Computed values

La₅InTe₄ (I4/m), V_Te×, 30-atom supercell, elemental reference states | vdW-DF3-opt1 (remark: doubtful: it includes the strain energy of another functional's geometry) | E_f 4.40 eV
Ta5Ga2Si (Fmmm), neutral Si vacancy, 32-atom cell, from the pure elements | PBEsol (remark: doubtful: it relaxed to a cell whose proportions differ from the given one's by over 8%) | E_f 5.43 eV
Sc3Ir2Cu (P4/mmm), neutral Sc vacancy (8-fold site), 24-atom cell, from the pure elements | SOGGA (remark: doubtful: it includes the strain energy of another functional's geometry) | E_f 4.57 eV
YbNiC₂ (Amm2), V_Yb×, 32-atom supercell, elemental reference states | PBEsol | E_f 5.20 eV
Zn₄SSeTe₂ (Pmm2), V_S×, 32-atom supercell, elemental reference states | HSE06 | E_f 3.78 eV
ScAlNb2O8 (Cm), neutral Al-on-Nb antisite (5-fold site), 36-atom cell, from the pure elements | r2SCAN | E_f 4.92 eV
Ti2WCu (P4/mmm), neutral O interstitial, 32-atom cell, from the pure elements | PBEsol | E_f -3.66 eV
Cd₃ZnS₂Se₂ (Cmm2), Zn_Cd× (site 1 of 2), 32-atom supercell, elemental reference states | r2SCAN | E_f -0.16 eV
K2Pb2Ge2O7 (P-3), neutral O vacancy (4-fold site), 26-atom cell, from the pure elements | LDA | E_f 3.71 eV
RhAuCu2 (P4/mmm), neutral Rh-on-Au antisite, 32-atom cell, from the pure elements | optB88-vdW (remark: doubtful: it includes the strain energy of another functional's geometry) | E_f 0.45 eV
Co₂PtNi (I4/mmm), Ni_Pt×, 36-atom supercell, elemental reference states | r2SCAN | E_f 0.50 eV
VRu₃Si₂ (P4/mmm), Ru_V×, 24-atom supercell, elemental reference states | PBEsol | E_f 0.88 eV
ordered Ba₀.₅Ca₀.₅ (R3̄m), Ba_Ca×, 32-atom cell, Ca-rich growth conditions | PET-OMat-S (machine-learned potential) | E_f -0.18 eV
Y₂Nb₂C₃ (P1̄), Nᵢ×, 35-atom supercell, elemental reference states | PBEsol | E_f -2.68 eV
Ca2MgGa3Al4 (P-4m2), neutral Mg-on-Ca antisite, 30-atom cell, from the pure elements | r2SCAN | E_f 1.96 eV
Hf₃FeCo₂ (P3̄m1), Fe_Hf× (next to 7 Co and 1 Fe), 36-atom supercell, elemental reference states | r2SCAN+rVV10 (remark: doubtful: it includes the strain energy of another functional's geometry) | E_f 1.27 eV